First-principles data

[DD-PBE0 on HSE06 geometries] zinc-blende GaP (F-43m), Ge on P's site, charge 0, spin 1/2, about C1 symmetry, nucleus: P with 4 Ga at 2.36 to 2.39 Å, 3.8 Å from the atom with the most spin (remark: sensitive to the k-mesh; the isotropic part lacks core polarization): isotropic component of the phosphorus-31 hyperfine tensor = 28.7 MHz, ³¹P dipolar HFC A_dip (A∥ = A_iso + 2A_dip) = 21.8 MHz